[r²SCANh] monoclinic GaVO4 (gallium orthovanadate) [#12] (remark: without LO-TO splitting): maximum zone-center phonon frequency (no LO-TO splitting) = 991 cm-1
[r²SCAN] rhombohedral Pt2Sn5 [#166]: magnetic moment = 0.00 Bohr magnetons per atom